| compound | space group | functional | result |
|---|---|---|---|
| langasite-type Al₃Ca₃NbO₁₄Si₂ | - | r2SCAN meta-GGA | avg. Bader vol. (Ca) 12.3 Å^3; avg. Bader vol. (Al) 3.5 Å^3; avg. Bader vol. (Nb) 8.7 Å^3; avg. Bader vol. (Si) 2.8 Å^3; avg. Bader vol. (O) 15.1 Å^3 |
| Sb₆Sc₅Zr₅ | #38 | r2SCAN meta-GGA | avg. Bader vol. (Sc) 14.1 Å^3; avg. Bader vol. (Zr) 18.1 Å^3; avg. Bader vol. (Sb) 33.9 Å^3 |
| Hf₁₅O₃₁Sr | #1 | r2SCAN meta-GGA | avg. Bader vol. (Sr) 15.9 Å^3; avg. Bader vol. (Hf) 10.1 Å^3; avg. Bader vol. (O) 12.8 Å^3 |
| B2 RuTi | #221 | r2SCAN meta-GGA | avg. Bader vol. (Ti) 9.1 Å^3; avg. Bader vol. (Ru) 19.7 Å^3 |
| C16H18O3 | P21 | r2SCAN+rVV10 | avg. Bader vol. (C) 9.2 Å^3; avg. Bader vol. (H) 5.9 Å^3; avg. Bader vol. (O) 14.2 Å^3 |
| CsF₅NiPd | #74 | r2SCAN+U | avg. Bader vol. (Cs) 34.1 Å^3; avg. Bader vol. (Ni) 8.8 Å^3; avg. Bader vol. (Pd) 17.4 Å^3; avg. Bader vol. (F) 13.7 Å^3 |
| CMo₂Pt | #164 | r2SCAN meta-GGA | avg. Bader vol. (Mo) 12.4 Å^3; avg. Bader vol. (Pt) 18.3 Å^3; avg. Bader vol. (C) 8.6 Å^3 |
| Zr6IrC4 | Cmcm | r2SCAN meta-GGA | avg. Bader vol. (Zr) 13.0 Å^3; avg. Bader vol. (Ir) 28.3 Å^3; avg. Bader vol. (C) 15.0 Å^3 |
| AlPSe | #12 | r2SCAN+rVV10 | avg. Bader vol. (Al) 6.2 Å^3; avg. Bader vol. (P) 28.5 Å^3; avg. Bader vol. (Se) 36.5 Å^3 |
| K₄Se₂SnTe₂ | #62 | r2SCAN+rVV10 | avg. Bader vol. (K) 23.5 Å^3; avg. Bader vol. (Sn) 22.2 Å^3; avg. Bader vol. (Te) 60.4 Å^3; avg. Bader vol. (Se) 44.7 Å^3 |
| O₈PbPtS₂ | #12 | r2SCAN meta-GGA | avg. Bader vol. (Pb) 20.9 Å^3; avg. Bader vol. (Pt) 23.1 Å^3; avg. Bader vol. (S) 3.6 Å^3; avg. Bader vol. (O) 14.9 Å^3 |
| CHfTeZr | #164 | r2SCAN meta-GGA | avg. Bader vol. (Hf) 13.4 Å^3; avg. Bader vol. (Zr) 13.7 Å^3; avg. Bader vol. (C) 15.7 Å^3; avg. Bader vol. (Te) 28.7 Å^3 |
| MnN₃U₂ | #71 | r2SCAN meta-GGA | avg. Bader vol. (Mn) 10.8 Å^3; avg. Bader vol. (U) 16.9 Å^3; avg. Bader vol. (N) 11.0 Å^3 |
| Hf₂RhV₂ | #139 | r2SCAN meta-GGA | avg. Bader vol. (Hf) 15.5 Å^3; avg. Bader vol. (V) 15.5 Å^3; avg. Bader vol. (Rh) 21.9 Å^3 |
| AcKTe₂ | #194 | r2SCAN+rVV10 | avg. Bader vol. (K) 23.5 Å^3; avg. Bader vol. (Ac) 27.7 Å^3; avg. Bader vol. (Te) 55.5 Å^3 |
| B₂Fe₅Sc₂W | #127 | r2SCAN meta-GGA | avg. Bader vol. (Sc) 10.0 Å^3; avg. Bader vol. (W) 17.8 Å^3; avg. Bader vol. (Fe) 12.9 Å^3; avg. Bader vol. (B) 10.0 Å^3 |